| formula | system | functional | calculated band gap [eV] |
|---|---|---|---|
| VOBr | free-standing 2D crystal | LDA+U | 1.58 |